Computed values

| Compound | Space group | Theory | Linear dichroism of the N K edge [Mb] | Depth of the N K edge's first peak under the conduction band by the Bethe-Salpeter equation [eV] |
|---|---|---|---|---|
| NOBr | P2<sub>1</sub>/c | BSE on r²SCAN | 16.81 | 3.1 |
| sinoite (Si<sub>2</sub>ON<sub>2</sub>) | - | BSE on r²SCAN | 2.92 | 0.0 |
| Ga<sub>2</sub>AlN<sub>3</sub> | Cmc2<sub>1</sub> | BSE on r²SCAN | 1.82 | -1.4 |
| Ga(NH3)2F3 | C2/m | BSE on r²SCAN | 7.84 | 0.6 |
| CsNO<sub>2</sub> | P3<sub>1</sub>21 | BSE on r²SCAN | 2.34 | 6.9 |
| Ca4HfN4 | P-1 | BSE on r²SCAN | 1.34 | -2.7 |
| Ti3O3N2 | Cmcm | BSE on r²SCAN | 1.58 | -0.1 |
| nitratine (NaNO<sub>3</sub>) | R-3c | BSE on r²SCAN | 21.67 | 7.0 |
| CeMgSbN | P4/nmm | BSE on r²SCAN | 0.85 | -0.4 |